Simulation summary

We ran HSE06 ΔSCF on r2SCAN+rVV10 geometries on a surface Al atom (bonded to 4 N; 1.8 Å below the surface's top heavy atom; one of 12 alike) of AlN(0001), with NH2 on three in four of the top Al atoms and NH3 on the rest (remark: its lab check passed, but had no case like this; the slab has an unscreened polarization field; the slab's own field lowers the top's lines by roughly 0.55 eV against the substrate's) and found that its Al 2p3/2 relative binding energy (substrate line set to zero) is -0.37 eV.